HSE06 on r²SCAN geometries run on amorphous indium gallium oxide with an atomic In:Ga ratio of 1:2, O atom (bonded to 2 In and 2 Ga at 2.00 to 2.22 Å), defect-free, quenched sample 4 (remark: such values missed their lab check; a learned potential made the glass) finished: electric quadrupole coupling constant C_Q of the O-17 nucleus = 1.80 MHz
HSE06 on r²SCAN geometries run on amorphous indium gallium oxide with an atomic In:Ga ratio of 2:1, O atom (bonded to 3 In and 1 Ga at 1.90 to 2.47 Å), defect-free, quenched sample 4 (remark: such values missed their lab check; a learned potential made the glass) finished: electric quadrupole coupling constant C_Q of the O-17 nucleus = 2.71 MHz